Q: What does HSE give for F interstitial in amorphous In-Zn-O (In:Zn = 2:1) (fluoride site at q = -1, F–In bond lengths 2.15 and 2.29 Å, Fermi level at the CBM, referenced to ½F₂) (remark: a learned potential made the glass; not checked against measurements; one site in one model)?
A: The formation energy in charge state -1 is -3.20 eV.

Q: What does r2SCAN+rVV10//rev-vdW-DF2 give for SiHCl adsorbed on Ni(111) (remark: the same calculation in rev-vdW-DF2 missed its lab check; some starts fell apart, so it may be short-lived)?
A: The ΔE_form with SiH₄, HCl and H₂ gases as the energy reference is -2.19 eV.

Q: What does RPBE//rev-vdW-DF2 give for Zn(Me-amd) adsorbed on Ir(111) (Me-amd: N,N'-dimethylacetamidinate) (remark: the same calculation in rev-vdW-DF2 missed its lab check; some starts fell apart, so it may be short-lived)?
A: The formation energy w.r.t. Zn(s) + CH₄(g) + NH₃(g) + H₂(g) is 4.83 eV.

Q: What does rev-vdW-DF2 give for CH₃C(C)NCCH on Co/Si-terminated CoSi(100) (remark: this method missed its lab check)?
A: The ΔE_form with CH₄, NH₃ and H₂ gases as the energy reference is 6.65 eV.

Q: What does HSE give for (O₂)_i in a-InZnO (In:Zn = 1:5) (at a site beside a void where it rests at charge 0 as a triplet O2 molecule, with O bonded to In at 2.62 Å, and O bonded to Zn at 2.44 Å, Fermi level at the conduction band minimum, against O2 gas) (remark: a learned potential made the glass; not checked against measurements, and a related check on crystals missed; without dispersion; one site in one model)?
A: The formation energy in charge state 0 is 1.11 eV.

Q: What does r2SCAN+rVV10//rev-vdW-DF2 give for atomic H adsorbed on Al/Sc-terminated Al3Sc(111) precovered with 13.8 N per nm² (1.16 nm² cell) (remark: the same calculation in rev-vdW-DF2 missed its lab check on clean surfaces; the surface itself rearranges; the layer rearranges into a lower form than its reference; the layer is metastable)?
A: The formation energy E_f with respect to gaseous H₂ is -0.99 eV and the E_ads − E_ads(clean surface), positive if weaker is -0.49 eV.

Q: What does r²SCAN give for H_i near the interface of Al₀.₂₅Ga₀.₇₅N grown pseudomorphically on GaN(0001) (5.3 Å into the GaN from interface 1, the Ga face, (0001), of GaN against Al0.25Ga0.75N, bonded to 1 N at charge +1, bonded to 3 Ga at charge -1, Fermi level at the VBM of GaN, against H2 molecules) (remark: one site in one model; not checked against measurements)?
A: The defect formation energy in charge state +1 is -0.10 eV, the defect formation energy in charge state 0 is 2.93 eV and the defect formation energy in charge state -1 is 4.42 eV.

Q: What does r²SCAN give for one added water molecule (whole or as two hydroxyls) in amorphous In-Ga-Zn oxide (In:Ga:Zn = 2:1:1) (at a site beside a void where it rests at charge 0 as two hydroxyls, with O bonded to In at 2.15 Å, In at 2.18 Å, In at 2.45 Å, and O bonded to Zn at 1.95 Å, In at 2.11 Å, Fermi level at the conduction band minimum, against water vapour) (remark: a learned potential made the glass; not checked against measurements, and a related check on crystals missed; without dispersion; one site in one model)?
A: The formation energy in charge state 0 is -1.01 eV.

Task: estimate the rev-vdW-DF2 result for adsorbed Mo(N(CH₃)₂) on Mo(111) (remark: this method missed its lab check).
Answer: formation energy w.r.t. Mo(s) + CH₄(g) + NH₃(g) + H₂(g) 0.51 eV

Q: What does HSE06 (relaxed in HSE06) give for F on O's site in amorphous In-Ga oxide (In:Ga = 2:1) (at an O site originally bonded to Ga at 1.81 Å, In at 2.14 Å, In at 2.28 Å, Fermi level at the conduction band minimum, against ½F2 and ½O2) (remark: a learned potential made the glass; not checked against measurements; one site in one model)?
A: The formation energy in charge state +1 is -1.53 eV and the formation energy in charge state -1 is 1.53 eV.

Q: What does HSE give for holes self-trapped as a peroxide in the +2 charge state in amorphous gallium zinc oxide (Ga:Zn atomic ratio 2:1) (within a few Å of a VBM O site (initial bond lengths: O–Ga 1.82 Å, O–Zn 1.90 and 1.94 Å), EF = E_CBM, vs. defect-free film) (remark: a learned potential made the glass; not checked against measurements, and a related check on crystals missed; one site in one model)?
A: The formation energy in charge state +2 is 4.53 eV.

Q: What does RPBE//rev-vdW-DF2 give for CH₃C(CH₂)N on Ni/Si-terminated NiSi(111) (remark: the same calculation in rev-vdW-DF2 missed its lab check)?
A: The ΔE_form with CH₄, NH₃ and H₂ gases as the energy reference is 3.13 eV.

Task: estimate the RPBE//rev-vdW-DF2 result for Rh(hfac)(CO) adsorbed on Rh(111) (hfac: hexafluoroacetylacetonate) (remark: the same calculation in rev-vdW-DF2 missed its lab check).
Answer: ΔE_form, energy zero set by solid Rh and CH₄, H₂O, HF and H₂ gases 13.85 eV

Q: What does HSE give for molecular O₂ trapped interstitially in an amorphous In/Ga/Zn oxide, In:Ga:Zn = 4:2:3 (referenced to O₂ gas with the Fermi level at the bottom of the conduction band, in the configuration beside a void that for defect charge 0 is triplet O₂, one oxygen atom bonded to no metal and the other to indium at 2.59 Å) (remark: a learned potential made the glass; not checked against measurements, and a related check on crystals missed; without dispersion; one site in one model)?
A: The formation energy in charge state 0 is 1.10 eV and the formation energy in charge state -2 is -0.10 eV.

Q: What does HSE give for a substitutional nitrogen impurity (N_O) in amorphous In-Ga-Zn-O of composition In:Ga:Zn = 2:2:1 (at an O site with original bond lengths of 1.85 and 1.86 Å (Ga–O) and 2.25 Å (In–O), EF at the CBM, relative to ½N₂ and ½O₂) (remark: a learned potential made the glass; not checked against measurements, and a related check on crystals missed; a single hole may be bound too weakly; one site in one model)?
A: The formation energy in charge state 0 is 4.65 eV.

Q: What does optB88-vdW//rev-vdW-DF2 give for CH2C(C)CCHCHC(C)CCHO adsorbed on Ru(0001) (remark: the same calculation in rev-vdW-DF2 missed its lab check)?
A: The ΔE_form with CH₄, H₂O and H₂ gases as the energy reference is 10.88 eV.